Formula; Symmetry; lab value; Method; Remark; Formation energy [eV/atom]
Sc3AlO6; R3; -; PBEsol; -; -3.47
PbSnAs2; R3m; -; PBE+D3(BJ); -; 0.09
Ga2NP; P-6m2; -; r2SCAN+D4; -; 0.31
SrPbTi2S6; P4/mmm; -; PW91; doubtful: it includes the strain energy of another functional's geometry; -1.28
Co3Sn2; R-3m; Co3Sn2 (NiAs type, P63/mmc): formation enthalpy -56.4 kJ/mol (298 K); PBEsol; -; -0.07
ordered Y3Sc0.5In0.5N4; R-3m; -; LAK; -; -1.67
MnCoNi6; P4/mmm; -; PBEsol; doubtful: it includes the strain energy of another functional's geometry; -0.02
CaPbTi2O6; P4/mmm; -; LAK; -; -3.04
B2 NiGa; -; formation enthalpy -91 kJ/mol (B2); PBE; -; -0.36
Nb2NiCo3; P63/mmc; -; r2SCAN; -; -0.04
ordered Sc0.5In0.5N; P4/mmm; -; RPBE; -; -0.56
TaReS4; P-6m2; -; PBE+D3(BJ); -; -0.79